Calculated properties

Compound; Symmetry; Case; Functional; Remark; Result
amorphous SiO2 bearing 4.1 OH groups per square nanometer; -; "O atom (in C7H9O2Si; bonded to H and Si; accepting an H bond from O) of the adsorbed product of the step O-SiPh(OMe)2* + H2O → O-SiPh(OH)(OMe)* + MeOH (earlier: SiPh(OMe)3 binds at O-H and loses OMe as MeOH), coverage 0.69 per nm²"; PBEsol ΔSCF on r2SCAN+rVV10 geometries; "not checked against measurements; one small patch, and a learned potential made the glass; the surface is metastable, as it has a lower form; the product may have lower forms"; O 1s BE shift from O with 2 bonded H neighbors in H2O vapor -0.85 eV
wurtzite ZnO; P63mc; F on O's site next to N on O's site, charge +1, spin 1/2, about Cs symmetry, nucleus: Zn with 3 O at 1.95 to 1.97 Å and 1 N at 2.03 Å, 2.03 Å from the atom with the most spin, mean of 2 alike; PBEsol on HSE06 geometries; -; "CQ(⁶⁷Zn) 9.96 MHz; Voronoi atomic spin population ρ 0.054 electrons"
Ti-site-substituted BaTiO3 in the perovskite structure (4 Hf per 8 f.u.); -; one quasi-random cell, stress-free, space group Cc, pseudocubic axes a ≤ b ≤ c; LDA; "the same calculation in r2SCAN+rVV10 missed its lab check; the cell is polar, so this may be a frozen ferroelectric's response"; "soft-mode frequency along the a axis 102 1/cm; soft phonon frequency for polarization along b 147 1/cm; frequency of the soft mode polarized along c 147 1/cm; soft-mode fraction of the ionic dielectric constant along a 0.18; Δε_soft/ε_ion along b 0.20; soft-mode share of the c-axis lattice permittivity 0.20"
amorphous InGaZnO4 with 6.9 OH per nm²; -; "Zr atom (in C8H25N4Zr; bonded to 4 N, and to 2 O of the surface) of reacted Zr(NMe2)4 (turned into C8H25N4Zr (with H from the slab, on Ga and O)), coverage 0.86 per nm²"; r2SCAN ΔSCF on r2SCAN+rVV10 geometries; "not checked against measurements; one small patch, and a learned potential made the glass; the surface is metastable, as it has a lower form; other products may be lower; less sure for a transition metal in a compound"; "core-level Zr 3d5/2 binding-energy shift (relative to Zr bonded to 4 N in gaseous Zr(NMe2)4) 0.36 eV; initial-state part of the Zr 3d5/2 shift (relative to Zr bonded to 4 N in gaseous Zr(NMe2)4) 1.20 eV; final-state (screening) part of the Zr 3d5/2 shift (relative to Zr bonded to 4 N in gaseous Zr(NMe2)4) -0.84 eV"
clean Ru(0001) surface; -; "MoO2Cl2 adsorbed on a full inhibitor layer of pyridine (bound by pyridine → pyridine*; 2.5 per nm²), 1.57 nm² cell, gas at 10 Pa"; transition-state theory on rev-vdW-DF2//r2SCAN+rVV10; "not checked against measurements; the inhibitors move aside, over an unknown barrier; with estimated vibrations"; log10 of the equilibrium site occupancy (fraction of sites) by the intact molecule at 400 °C, neglecting reactions -0.4
4H-SiC (P63mc) doped with bismuth to 1.3×10²¹ cm⁻³ (2.78% of the carbon sites); -; periodic array of neutral dopants, site beside 4 Si (hexagonal), at the undoped r2SCAN lattice, site symmetry 3m; r²SCAN; "not checked against measurements; another form is close in energy, and other methods may prefer it"; "mean Δa/a0 (free cell) 1.139 %; eigenstrain along the c axis 1.185 %; fractional change in lattice spacing normal to c if the supercell were relaxed 1.115 %; ratio of linear lattice strain to dopant concentration, ε/N 8.47 Å³; computed bandgap shift caused solely by the dopants' lattice strain -0.001 eV"
H interstitial in amorphous In-Ga-Zn-O (In:Ga:Zn = 10:1:1); -; -; HSE06 (relaxed in HSE06); "a learned potential made the glass; not checked against measurements; the RPA puts such levels lower in energy; some of its traps are shallow in r2SCAN, and may ionise in a larger cell"; standard deviation of the (+1/-1) charge transition level over sites, after any downhill hop in each charge state 0.25 eV
the gas-phase reaction Ru(EtCp)Et(CO)2 → Ru(EtCp)(CO)2 + Et; -; -; a collision-limit estimate on r2SCAN-D4//PBE0-D3(BJ); not checked against measurements; "common logarithm of an upper bound on the high-pressure-limit rate constant in s⁻¹ at 200 °C -1.6; common logarithm of an upper bound on the high-pressure-limit rate constant in s⁻¹ at 300 °C 2.3; common logarithm of an upper bound on the high-pressure-limit rate constant in s⁻¹ at 400 °C 5.0"
amorphous Al2O3 surface bearing 7.2 OH groups per nm²; -; "reaction O-H* + Hf(NMe2)4 → O-Hf(NMe2)3* + HNMe2 (Hf(NMe2)4 = tetrakis(dimethylamido)hafnium) at a full inhibitor layer of acetic acid (bound by AcOH + OH* → C2H3O2* + H2O; 5.4 per nm²), 1.11 nm² cell, gas at 10 Pa"; transition-state theory on HSE06-D3(BJ)//r2SCAN+rVV10; "not checked against measurements; a surface atom is drawn up, over an unknown barrier; one patch of a glass that a learned potential made; the reference layer relaxed to a lower form; the slab has a lower form; with estimated vibrations"; log10 of the rate constant of the reverse reaction in s⁻¹ at 250 °C 7.7
a 4-layer stack of InSe in AbbA BaaB AbbA BaaB stacking; -; sites lettered from the bottom, anions in capitals; HSE06 on r2SCAN+rVV10 geometries; not checked against measurements; "V_2 − V_1 (mean electrostatic potential at each layer's atoms, layers numbered from the bottom) 12.6 mV; V_3 − V_2 (mean electrostatic potential at each layer's atoms, layers numbered from the bottom) 0.0 mV; V_4 − V_3 (mean electrostatic potential at each layer's atoms, layers numbered from the bottom) -12.6 mV"
otherwise clean GaAs(001)-β2(2×4); -; "reaction AsH2* + H* → AsH* + H2(g) (elimination from an adsorbed fragment; the group's H leaves with the other site's H) at a threefold atom at the trench's edge and the dimer atom that it bears (Ga-AsH2 and As-H), 2.55 nm² cell"; r2SCAN+rVV10; not checked against measurements; best-site reaction energy, products separated 0.69 eV
monoclinic HfO2; -; substitutional Co on the Hf site, charge -1, spin 2, about C1 symmetry, nucleus: Co with 5 O at 1.92 to 2.26 Å, part of the defect and with the most spin; PBEsol on HSE06 geometries; -; Voronoi atomic spin population ρ 2.936 electrons
Re_Zr defect in a free-standing 1T-ZrSe2 monolayer; -; -; HSE06; "a charge is only barely stable; such values missed their lab check"; "(0/−) CTL above the VBM 1.11 eV; (0/−) CTL below the CBM 0.10 eV; (0/-1) transition level referenced to vacuum -5.07 eV; (−/2−) CTL above the VBM 1.41 eV; (−/2−) CTL below the CBM -0.20 eV; (-1/-2) transition level referenced to vacuum -4.77 eV"
an O vacancy in amorphous In-Ga-Zn oxide (In:Ga:Zn = 3:1:2); -; 168-atom sample no. 4; HSE06 (relaxed in HSE06) + transition-state theory with r2SCAN prefactors; "a learned potential made the glass; not checked against measurements; corrected for the glass's own relaxation"; "log10 defect diffusivity (cm²/s), 100 °C, EF at conduction band minimum, trapping at q = 0 -24.1; log10 defect diffusivity (cm²/s), 200 °C, EF at conduction band minimum, trapping at q = 0 -19.1; log10 defect diffusivity (cm²/s), 300 °C, EF at conduction band minimum, trapping at q = 0 -15.8; log10 defect diffusivity (cm²/s), 400 °C, EF at conduction band minimum, trapping at q = 0 -13.6"
[RuF4(H2O)2]²⁻(aq); -; octahedral, singlet; ωB97M-V/SMD//B3LYP-D4 with no outer waters; -; "Ru–F Wiberg bond index (min) 0.29; max. WBI(Ru–F) 0.30; ruthenium–water Wiberg bond order (WBO) 0.25"
AlH + F⁺ + 2e⁻ channel in the electron ionization of gas-phase AlHF; -; -; CCSD(T)//ωB97X-D3(BJ); not checked against measurements; thermochemical threshold at 0 K 22.60 eV
bare Cu(111); -; "reaction C6H4N3* + H2 → benzotriazole + H* at a full inhibitor layer of benzotriazole (bound by benzotriazole → C6H4N3* + ½ H2; 4.7 per nm²), 1.48 nm² cell"; r2SCAN+rVV10; "this method missed its lab check on layers' densities and losses; other bonds change too"; "overall energy change of reaction from isolated reactants to isolated products 0.99 eV; ΔE_des (gaseous product) 1.47 eV"
elementary step C2H6* → C2H5* + H* on the N-terminated (10-11) surface of ε-phase TaN; -; -; harmonic transition-state theory on r2SCAN+rVV10//rev-vdW-DF2; the same calculation in rev-vdW-DF2 missed its lab check on barriers; "lg(k_fwd/s⁻¹) at 200 °C 10.3; lg(k_fwd/s⁻¹) at 300 °C 10.7; lg(k_fwd/s⁻¹) at 400 °C 11.1; log10 kb (s⁻¹ per site, unit coverages) at 300 °C 1.6; log10 of the reactive uptake coefficient per gas-surface collision at T = 300 °C 0.0"
cubic In2O3; -; missing O atom neighboring an interstitial H atom, in its lowest form at each charge; HSE06; "the pair may not be bound; an unsure charge correction; not checked against measurements"; "relaxation volume at charge +3, Fermi level at the top of the valence band 9.4 Å³; relaxation volume of the defect with charge +3, electron chemical potential at the CBM 27.2 Å³"
the fourth transition state in the aqueous cleavage of the Ge-O bond of Ge(OH)3-OGe(OH)3 (a cluster model of GeO2) by NH3; -; "3 further explicit waters, etchant at 1 mol/L, associative path; at this point: Ge-O breaks"; ωB97M-V/SMD//B3LYP-D4; -; "WBI(Ge–O_leaving) 0.12; intrinsic atomic orbital (IAO) charge on the Ge center 1.69 e; leaving O atom charge (IAO) -0.85 e"
bare Ir(111); -; C atom (bonded to H and 2 C, and to 2 Ir of the surface) of intact adsorbed RuCp2, coverage 0.98 per nm²; PBEsol ΔSCF on r2SCAN+rVV10 geometries; "not checked against measurements; partly dissociated, with a bond stretched by over 18%; at best metastable, as a reacted form is lower"; work-function-corrected C 1s BE shift (adsorbate-free surface Φ added) relative to C bonded to H, 2 C and Ru in gas-phase Ru(C5H5)2 0.02 eV
gaseous Zn(OH)2; -; name: dihydroxozinc; ωB97M-V//ωB97X-D3(BJ); -; "contribution of zinc 4s atomic orbitals to the molecular orbital holding the excess electron in the relaxed anion 53 %; contribution of oxygen 2p atomic orbitals to the molecular orbital holding the excess electron in the relaxed anion 15 %; proportion of the additional electron's orbital in the relaxed negative ion not described by the free atoms' occupied shells 27 %; √⟨r²⟩ of the excess-electron orbital at the anion's equilibrium structure 2.2 angstrom"
the gas-phase reaction SbH2(SiH3) → SbH2 + SiH3; -; -; a collision-limit estimate on r2SCAN-D4//PBE0-D3(BJ); not checked against measurements; "common logarithm of an upper bound on the high-pressure-limit rate constant in s⁻¹ at 200 °C -7.7; common logarithm of an upper bound on the high-pressure-limit rate constant in s⁻¹ at 300 °C -3.4; common logarithm of an upper bound on the high-pressure-limit rate constant in s⁻¹ at 400 °C -0.3"
RuSi; Pm-3m; randomly located silicon vacancy defects (V_Si), 2.8 per 100 lattice sites, or 6% of the Si sites; PBEsol; -; "root-mean-square displacement of atoms from their ideal lattice positions 0.05 angstrom; largest principal strain against the perfect crystal at equal volume (in any cell, uncertain by up to 2 points) 0.1 %"
bcc W(110) / one sheet of h-BN / bcc W(110) junction; -; listed from the bottom up, matched at 7:9:7 surface cells, strained by up to 1.6%, each crystal's close-packed rows turned from the last one's by 6° then 6°, taking the sheet's zigzag rows; r2SCAN+rVV10; "an idealized interface; a layer is distorted or partly rebuilt"; "interlayer spacing (between the h-BN and the upper W) 2.75 Å; shortest B-W distance (between the h-BN and the upper W) 2.48 Å; shortest N-W distance (between the h-BN and the upper W) 2.18 Å"
InP (110) surface, bare before adsorption, with 2.7 × 10¹⁴ Cl atoms/cm² adsorbed; -; 1.47 nm² cell; RPBE//r2SCAN+rVV10; "a rebuilt layer, which a real surface needn't reach; r2SCAN+rVV10 missed its lab check on level shifts"; change in vacuum level on surface modification, aligned to the potential in the slab interior 0.73 eV
clean Mo(110) surface; -; N atom (bonded to H and 2 Si, and to Mo of the surface) of intact adsorbed SiMe3(NHSiMe3), coverage 0.89 per nm²; r2SCAN ΔSCF on r2SCAN+rVV10 geometries; not checked against measurements; "core-level N 1s binding-energy shift (relative to N bonded to H and 2 Si in gaseous SiMe3(NHSiMe3), after adding the adsorbate-free surface's work function) 0.01 eV; initial-state part of the N 1s shift (relative to N bonded to H and 2 Si in gaseous SiMe3(NHSiMe3), after adding the adsorbate-free surface's work function) 2.44 eV; final-state (screening) part of the N 1s shift (relative to N bonded to H and 2 Si in gaseous SiMe3(NHSiMe3), after adding the adsorbate-free surface's work function) -2.43 eV"
a-In-Ga-O (cation ratio In:Ga = 1:1); -; "Ga atom (bonded to 4 O; 1.81 Å from the defect) at an O vacancy (charge 0; the missing O was bonded to 3 In and 1 Ga; nearest metals Ga at 1.8 Å, In at 1.8 Å, In at 2.2 Å, In at 2.5 Å and Ga at 3.3 Å)"; LAK on r2SCAN geometries; "such values missed their lab check; a learned potential made the glass"; ⁷¹Ga quadrupolar coupling constant C_Q -10.9 MHz
W; Im-3m; freestanding NW (wire axis ∥ [111], D = 0.61 nm), 5 atoms per repeat, 300 K, current along the wire; PBEsol on rescaled r2SCAN geometries; not checked against measurements; "ballistic Landauer conductance at μ − EF = -0.2 eV 6.58 G₀; ballistic Landauer conductance at μ − EF = -0.1 eV 6.79 G₀; ballistic Landauer conductance at μ − EF = +0.1 eV 5.99 G₀; ballistic Landauer conductance at μ − EF = +0.2 eV 5.91 G₀"
clean RuAl(110) surface; -; "surface Ru atom (bonded to 6 Al and 4 Ru, and to C and O of the adsorbate; 0.1 Å above the adsorbate-free surface's top heavy atom; one of 3 alike) beside intact adsorbed Mo(CO)6, coverage 1.00 per nm²"; PBEsol ΔSCF on r2SCAN+rVV10 geometries; "its lab check passed, but had no case like this; at best metastable, as a reacted form is lower"; XPS chemical shift of Ru 3d5/2 from the substrate component 0.27 eV
epsilon-Ti2N; -; -; r2SCAN+rVV10//rev-vdW-DF2; not checked against measurements; enthalpy of formation at 298 K from solid Ti and N2 gas at 1 bar (harmonic approximation) -1.516 eV per atom
Σ33 (225)[1-10] symmetric tilt grain boundary in rock-salt MgO; -; -; r²SCAN; -; "shortest Mg-Mg distance 2.71 angstrom; smallest Mg-O interatomic separation 1.82 angstrom; shortest O-O distance 2.75 angstrom"